Calculated properties

Task: estimate the PET-MAD-S 1.6 (machine-learned potential) result for the strontium zirconium fluoride SrZrF6 in Fm-3m.
Answer: minimum optical phonon frequency ω_min at the Γ point (imaginary modes negative) 20.44 cm-1

Task: estimate the MACE-MPA-0 (machine-learned potential) result for pyrochlore Lu2V2O7 (-2.4% axial strain in the [110] direction).
Answer: minimum optical phonon frequency ω_min at the Γ point (imaginary modes negative) 41.36 cm-1